Computed values

optB88-vdW on rev-vdW-DF2 geometries run on bare hexagonal La2O3(0001), ordered monolayer of the sulfonic acid C12H26O3S (R-SO3H → RSO3* + H*, R = dodecyl, H* on a surface anion), 2.99 molecules per nm², 2 per cell (remark: this kind of calculation missed its lab check; such changes were mostly too negative; includes a rearrangement of the surface) finished: coating-induced vacuum level shift without band bending = -0.68 eV
r²SCAN run on In-Zn-O in the amorphous phase (In:Zn at. ratio 1:1), In atom (bonded to 5 O; 2.74 Å from the defect) at interstitial H (charge +1; as a hydroxyl; nearest metals Zn at 2.5 Å, Zn at 2.5 Å, In at 2.7 Å, In at 3.0 Å and In at 3.0 Å) (remark: not checked against measurements; a learned potential made the glass; without the cell's charged background, about 0.2 eV higher per unit of positive charge; with the core hole its sign may differ) finished: In 1s binding energy shift in the initial-state approximation, relative to the In mean in the pristine film = -0.10 eV, change in the atom's initial-state In 1s binding energy on introducing the defect = 0.05 eV
r²SCAN run on In-Ga-O in the amorphous phase (In:Ga at. ratio 1:1), O atom (bonded to 2 In and 1 Ga; 2.31 Å from the defect) at interstitial H (charge -1; as a hydroxyl; nearest metals Ga at 2.6 Å, In at 2.7 Å, In at 2.9 Å, In at 2.9 Å and Ga at 2.9 Å) (remark: such values missed their lab check; a learned potential made the glass; metals trap two of the electrons, and in HSE06 such forms are almost never as stable as charge +1) finished: ¹⁷O NMR quadrupolar coupling parameter C_Q = 5.85 MHz, EFG asymmetry parameter η = 0.16
DD-r2SCAN run on monoclinic hafnium oxide [P21/c], nearest-neighbor C_O–V_O pair, O sites: CN = 4 to Hf, d_avg = 2.20 Å, and CN = 3 to Hf, d_avg = 2.08 Å, M = 1 μB (q = +1), 0 μB (q = 0) (remark: one charge is never the lowest (negative U); the host also self-traps holes; such values missed their lab check) finished: photon energy of vertical emission on hole capture at charge 0, if radiative = 1.80 eV, E_abs for hole photoemission to the valence band from q = +1 (vertical) = 3.93 eV
r2SCAN on r2SCAN+rVV10 geometries run on bare Ir(111), intact adsorbed NbCl5, coverage 0.98 per nm² finished: surface work function in the presence of the adsorbate = 5.74 eV
HSE06 (relaxed in HSE06) run on Cl_O in amorphous In-Ga-Zn-O (In:Ga:Zn = 2:1:2), O site, defect-free cell: d(O–Zn) = 1.88 Å, d(O–Ga) = 2.07 Å, d(O–In) = 2.16, 2.34 Å (remark: a learned potential made the glass; not checked against measurements; one site in one model; includes a lasting rearrangement of the glass) finished: Fermi level, counted upwards from the conduction band minimum, at which the ion takes two electrons and parts into a neutral O vacancy and a distant ion (charge +1) = 0.74 eV
r²SCAN run on Ga2O3 in the amorphous phase, Ga atom (bonded to 4 O; 3.67 Å from the defect) at an O vacancy with one H 2.4 Å away (charge -1; as H on metal; the missing O was bonded to 4 Ga; the metals nearest to the vacant site are Ga at 1.2 Å, Ga at 1.5 Å, Ga at 3.2 Å, Ga at 3.4 Å and Ga at 3.4 Å) (remark: not checked against measurements; a learned potential made the glass; metals trap two of the electrons; without the cell's charged background, about 0.2 eV higher per unit of positive charge; with the core hole its sign may differ) finished: Ga 1s binding energy shift in the initial-state approximation, relative to the Ga mean in the pristine film = -0.22 eV, change in the atom's initial-state Ga 1s binding energy on introducing the defect = -0.04 eV
LAK on r2SCAN geometries run on In-Ga-O in the amorphous phase (In:Ga at. ratio 1:5), O atom (bonded to 3 Ga; 3.24 Å from the defect) at interstitial H (charge +1; as a hydroxyl; nearest metals Ga at 2.4 Å, Ga at 2.6 Å, Ga at 2.7 Å, In at 2.8 Å and In at 2.9 Å) (remark: such values missed their lab check; a learned potential made the glass) finished: ¹⁷O NMR quadrupolar coupling parameter C_Q = 4.03 MHz
r2SCAN ΔSCF run on Ga-Zn-O in the amorphous phase (Ga:Zn at. ratio 1:1), Zn atom (neighbours O at 1.97, 2.05, 2.17 and 2.49 Å; H at 1.63 Å; nearest metal Ga at 2.90 Å; 1.63 Å from the defect) at an O vacancy with one H 2.5 Å away (charge -1; as H on metal; the missing O was bonded to 1 Ga and 2 Zn; the metals nearest to the vacant site are Ga at 1.6 Å, Zn at 1.7 Å, Zn at 2.2 Å, Ga at 2.9 Å and Ga at 3.3 Å) (remark: not checked against measurements; a learned potential made the glass; metals trap two of the electrons; without the cell's charged background, about 0.2 eV higher per unit of positive charge) finished: E_B(Zn 2p) − ⟨E_B(Zn 2p, defect-free film)⟩ = -0.16 eV
ωB97X-D3(BJ) run on product complex of the gas-phase protolysis Rh(EtCp)(CO)2 + HCl → RhCl(CO)2 + EtCpH, singlet; EtCpH: 1-ethylcyclopentadiene finished: H–C distance (bond formed in the reaction) = 1.10 Å, Mayer bond order for the hydrogen–carbon bond established in the course of the reaction = 0.92
RPBE on r2SCAN geometries run on hexagonal niobium disilicide [P6222], Cr_Nb finished: local magnetic moment on Cr = 0.65 μB
ωB97M-V/SMD//B3LYP-D4 with no outer waters run on aqueous conversion of [Co(C6H6O7)(H2O)3]⁺ (octahedral, singlet, ligand bound by 1 alcohol OH and 2 carboxyl O, protonated at carboxyl O and coordinated alcohol O) to [Co(C6H7O7)(OH)(H2O)2]⁺ (octahedral, quintet, ligand bound by 1 alcohol OH and 2 carboxyl O, protonated at carboxyl O ×2 and coordinated alcohol O), balanced by liquid water; ligand, in any protonation state: citrate (remark: not checked against measurements; a species may have a lower form) finished: Gibbs energy change under standard-state conditions at 25 °C = 61.6 kJ/mol
GGA-PBEsol run on yttrium and molybdenum co-doped tetragonal-phase HfO2 (P42/nmc), at 6.25% and 3.12% of cation sites, respectively, fully relaxed, single Hf29Y2MoO64 SQS (remark: the same calculation in r2SCAN+rVV10 missed its lab check; the tetragonal cell has distorted in this method) finished: total energy relative to the ferroelectric orthorhombic phase (Pca21) = 33.3 meV per formula unit
r2SCAN+rVV10 run on WZ Ga0.67Sc0.33N(0001) between W-terminated WN(0001) plates with no voltage across them, 8 cation planes thick, ordered alloy with zigzag chains of the rarer cation, NiAs-type WN strained to fit the film, single domain, planes counted from the interface that the polarization points away from (remark: not checked against measurements; an interface reacted) finished: layer-averaged cation Bader charge (cation layer 7) = 1.30 e, layer-averaged cation Bader charge (cation layer 8) = 0.46 e
HSE06 run on ferroelectric lithium tantalate [R3c], Nb_Ta finished: nearest-neighbour distance d_NN of Nb (neighbour: O), charge -2 = 2.03 Å, displacement of Nb from the lattice site in charge state -2 = 0.08 Å
HSE06 + one-dimensional multiphonon theory run on HZO [Pc], nearest-neighbor Si_Hf–V_O pair, on the O sublattice with 2 Hf and 1 Zr neighbours, average bond length 2.11 Å, total magnetization 1 μB for q = +1 and 0 μB for q = 0, in a metastable structure at q = +1 (remark: it has rearranged away from the named sites; one charge is never the lowest (negative U); other routes probably dominate; depends on where the coupling is taken; such values missed their lab check badly, and real capture can be far faster) finished: direct non-radiative multiphonon capture cross-section for electrons at 300 K, defect initially in charge state +1 = 1.9e-17 cm², direct non-radiative multiphonon capture cross-section for electrons at 150 K, defect initially in charge state +1 = 3.6e-18 cm², direct non-radiative multiphonon capture cross-section for electrons at 450 K, defect initially in charge state +1 = 8.8e-17 cm², electron capture coefficient C_n at 300 K by direct multiphonon capture, initial charge state +1 = 1.6e-10 cm³/s, activation energy of the electron capture cross-section near 300 K, charge state +1 = 0.09 eV
RPBE ΔSCF on r2SCAN+rVV10 geometries run on clean Co(0001), Cl atom (bonded to W, and to 2 Co of the surface; one of 3 alike) of intact adsorbed WCl5, coverage = 1.19/nm2 (remark: not checked against measurements) finished: Cl 2p3/2 binding energy shift relative to Cl bonded to H in gas-phase HCl (work function of the adsorbate-free surface added) = -3.55 eV
r2SCAN+rVV10 run on low-cristobalite SiO2(101) with 4.9 single silanol groups per square nanometre, reaction O-AlEt2* + OH → O-AlEt(OH)* + Et (ligand's substitution by a radical; following O-H* + AlEt3 → O-AlEt2* + C2H6; the grafted Al is bonded to one O and one OH of the surface), 1.63 nm² simulation cell finished: R(Al-O) in the transition-state geometry, new bond = 1.77 Å, d(Al–C) at the TS (bond cleaved) = 2.37 Å, minimum possible magnitude of the imaginary frequency at the saddle point = 29 cm⁻¹
r2SCAN with half a core hole run on a-InGaZnO (In:Ga:Zn = 2:3:1), O atom (neighbours Ga at 1.88 Å (which has 4 O), Ga at 1.93 Å (5 O), Zn at 2.17 Å (5 O), In at 2.29 Å (6 O)), quenched structure 5, no defects, broadening of 1 eV, energy axis shifted so the ZnO peak matches experiment (remark: such values missed their lab check; a learned potential made the glass) finished: O K-edge absorption onset at a cross section of 0.25 Mb = 532.27 eV, centroid energy of the O K-edge absorption spectrum between 528 and 548 eV = 539.29 eV, position of the 1st of 3 absorption peaks at the O K edge = 535.8 eV, E_peak (O K-edge XAS, 2nd of 3 peaks) = 538.1 eV, O K-edge XAS peak energy E_peak (3rd of 3) = 540.3 eV
r2SCAN+rVV10//rev-vdW-DF2 run on the reaction H2O* + O* → 2 OH* on Ru(10-15) precovered with 8.9 O per nm², 1.35 nm² cell (remark: the same calculation in rev-vdW-DF2 missed its lab check on clean surfaces' barriers; the layer rearranges into a higher form than its reference, and a lower one may exist; the search may have missed a lower arrangement of the layer) finished: transition-state energy relative to the separately adsorbed reactants = 0.26 eV, reverse E_a relative to isolated adsorbed products = 0.50 eV, E_TS(covered) − E_TS(clean), both relative to the gas phase = 0.97 eV
HSE06-D3(BJ)//r2SCAN+rVV10 run on sixfold-coordinated site on ScF3(100), reaction ScI2* + F* + HI(g) → ScI3* + HF(g) at a top Sc atom (originally bonded to 6 F), in-plane supercell area: 1.62 nm2 (remark: not checked against measurements; a state may be metastable) finished: reaction energy for uptake of the ligand = 0.88 eV
r2SCAN on HSE06 geometries run on rutile titanium dioxide [P42/mnm], Tc_Ti, charge -2, spin 3/2, about Cs symmetry, nucleus: O with 2 Ti at 1.86 to 1.94 Å and 1 Tc at 2.05 Å, 2.05 Å from the atom with the most spin, mean of 2 alike (remark: this charge is never the stable one) finished: ¹⁷O quadrupolar coupling constant C_Q = -2.63 MHz, atomic spin population (Voronoi partitioning) = 0.041 electrons
LDA run on Si- and Ce-codoped o-ZrO2 (Pca2₁), Si at 3.12% and Ce at 3.12% of the cation sublattice, σ = 0, Zr30SiCeO64 SQS (one configuration), monodomain, direction 1 = longest axis, direction 3 = +P defined from the fluorite structure (remark: not checked against measurements) finished: stiffness tensor element c11 = 365 GPa, stiffness tensor element c22 = 384 GPa, stiffness tensor element c33 = 373 GPa, stiffness tensor element c23 = 137 GPa, stiffness tensor element c13 = 125 GPa, stiffness tensor element c12 = 152 GPa
DD-PBE0 run on F_O in amorphous In-Ga-Zn-O (In:Ga:Zn = 10:1:1), O site originally coordinated by four In atoms at 2.09, 2.15, 2.26 and 2.42 Å (remark: a learned potential made the glass; not checked against measurements; one site in one model) finished: Fermi level, counted upwards from the conduction band minimum, at which the ion takes two electrons and parts into a neutral O vacancy and a distant ion (charge +1) = 0.45 eV
LAK on r2SCAN geometries run on amorphous In-Ga oxide (In:Ga = 1:2), In atom (bonded to 6 O; 2.87 Å from the defect) at interstitial H (charge -1; as a hydroxyl; nearest metals Ga at 2.4 Å, Ga at 2.5 Å, Ga at 2.6 Å, Ga at 2.6 Å and In at 2.8 Å) (remark: such values missed their lab check, which had only other elements; a learned potential made the glass; metals trap two of the electrons, and in HSE06 such forms are almost never as stable as charge +1; includes a lasting rearrangement of the glass; the sign means little, as η is near 1) finished: ¹¹⁵In C_Q = -118 MHz
DD-r2SCAN run on aluminum nitride, Be_Al, total magnetic moment 1 μB for q = 0 and 0 μB for q = -1 finished: (0/-) charge transition level above the VBM = 1.58 eV, (0/-) charge transition level below the CBM = 5.07 eV
r2SCAN ΔSCF on r2SCAN+rVV10 geometries run on clean (001)-oriented C54 TiSi2 surface, Cl atom (in C2H6ClSi; bonded to Si, and to Ti of the surface) of reacted SiMe2Cl2 (split into C2H6ClSi (on Si and Ti) and Cl (on Ti)), coverage = 0.64/nm2 (remark: its lab check passed, but had no case like this; the thin slab distorts; the surface is metastable, as it has a lower form; other products may be lower) finished: Cl 2p3/2 binding energy (referenced to the Fermi level, calibrated to one measured line) = 200.08 eV
r²SCAN run on fcc Cu Σ5(310)[001] symmetric tilt grain boundary with substitutional Si, 0 K tensile test normal to the grain boundary with no lateral cell relaxation, one Si atom for every 0.20 nm² of boundary, 40-site bicrystal model measuring 3.6 Å in its narrowest direction with a boundary every 12 Å (remark: not checked against measurements) finished: relative change in theoretical tensile strength from the clean GB = -14.2 %
LAK on r2SCAN geometries run on Ga-Zn-O in the amorphous phase (Ga:Zn at. ratio 1:2), Ga atom (neighbours O at 1.82, 1.84 and 1.88 Å; nearest metal Zn at 3.02 Å; 1.88 Å from the defect) with the most spin in its sphere at an O vacancy holding one H (charge 0; as H on metal; the missing O was bonded to 1 Ga and 2 Zn; nearest metals Zn at 1.7 Å, Ga at 1.9 Å, Zn at 2.3 Å, Zn at 3.2 Å and Zn at 3.4 Å) (remark: not checked against measurements; a learned potential made the glass; it may ionize in a larger cell; the isotropic part lacks core polarization; this form is never the stable one in HSE06) finished: isotropic hyperfine coupling a_iso of gallium-69 = 2094 MHz, smallest-magnitude principal value of the ⁶⁹Ga hyperfine tensor = 2019 MHz, principal ⁶⁹Ga hyperfine coupling constant of intermediate magnitude = 2020 MHz, largest-magnitude principal component of the gallium-69 hyperfine interaction = 2244 MHz
r2SCAN+rVV10 run on hydroxylated α-Al2O3(0001), with 15.3 bridging OH per nm², band of the bend of OH bonded to two Al and Zn (the 2nd highest in wavenumber of 3 such; one mode per cell) at the reacting site after the step O-SiMe3* + ZnEt2 → O-ZnEt* + SiMe3Et (earlier: SiMe3(NMe2) binds at O-H and loses NMe2 as HNMe2), 1.4 nm² cell (remark: not checked against measurements; the product may have lower forms) finished: infrared intensity per cell for polarization perpendicular to the surface = 37 km/mol
optB86b-vdW on r2SCAN geometries run on hexagonal molybdenum monocarbide [P-6m2], vacancy-mediated migration of chromium, substituting for Mo, as a complex with a vacant Mo site (remark: not checked against measurements; activation energies built on it missed their lab check) finished: migration energy in the (001) plane = 3.09 eV, upper bound on the barrier to 3D long-range migration, E_m = 3.40 eV, maximum saddle-point energy of the dopant-moving jumps, with the lowest dopant–vacancy pair as zero = 2.76 eV
HSE06 on r2SCAN geometries run on In-Zn-O in the amorphous phase (In:Zn at. ratio 5:1), O atom (bonded to 3 In and 1 Zn; 3.71 Å from the defect) at an O vacancy (charge +2; the missing O was bonded to 1 In and 2 Zn; nearest metals Zn at 2.0 Å, Zn at 2.1 Å, In at 2.3 Å, Zn at 3.2 Å and In at 3.6 Å) (remark: such values missed their lab check; a learned potential made the glass) finished: ¹⁷O NMR quadrupolar coupling parameter C_Q = -2.39 MHz